Simulation summary

(CH3)2NNH2* dissociating to N(CH3)2* + NH2* on Ru(0001) carrying 1.3 preadsorbed ethylbenzene per square nanometre, 1.59 nm² cell, PhEt: ethylbenzene | optB88-vdW//rev-vdW-DF2 (remark: the same calculation in rev-vdW-DF2 missed its lab check on clean surfaces' barriers; the clean surface's cell may differ in width) | TS energy shift, covered minus clean surface, gas-referenced 0.36 eV
splitting of surface-bound SiH$_{3}$Cl into surface-bound SiH$_{2}$Cl and H on the Ni/Si-terminated (111) face of NiSi already carrying 8.6 CO adsorbates per square nanometer, A = 1.16 nm² | rev-vdW-DF2 (remark: this method missed its lab check on clean surfaces' barriers; the surface itself rearranges; the clean surface's value is doubtful; it binds differently on the clean surface) | TS energy shift, covered minus clean surface, gas-referenced 0.79 eV
reaction Rh(acac)(cod)* → Rh(acac)* + cod* on Rh(211) precovered with 5.6 Al per nm², 1.78 nm² cell, acac: acetylacetonate, cod: 1,5-cyclooctadiene | optB88-vdW//rev-vdW-DF2 (remark: the same calculation in rev-vdW-DF2 missed its lab check on clean surfaces' barriers; the clean surface was searched harder than the layer) | TS energy shift, covered minus clean surface, gas-referenced 0.48 eV
the reaction HCHO* → CH2* + O* on Mo(110) precovered with 10.7 F per nm², 1.12 nm² cell | RPBE//rev-vdW-DF2 (remark: the layer has a lower arrangement that the search missed; the layer rearranges into a higher form than its reference, and a lower one may exist) | TS energy shift, covered minus clean surface, gas-referenced 0.40 eV
reaction Ir(C2H4)2(Cp)* → Ir(C2H4)(Cp)* + C2H4* on Ir(111) precovered with 5.6 CO per nm², A = 1.61 nm² | optB88-vdW//rev-vdW-DF2 (remark: the same calculation in rev-vdW-DF2 missed its lab check on clean surfaces' barriers; DFT didn't follow the whole path; the clean surface's value is doubtful; it binds differently on the clean surface) | TS energy shift, covered minus clean surface, gas-referenced 0.25 eV